Simulation summary

1. amorphous InGaZnO4 of low density (5.53 g/cm³), O atom (bonded to 2 In, 1 Ga and 1 Zn at 1.87 to 2.16 Å), defect-free, quenched sample 1: r2SCAN with semicore states (remark: such values missed their lab check; a learned potential made the glass) electric quadrupole coupling constant C_Q of the O-17 nucleus -2.32 MHz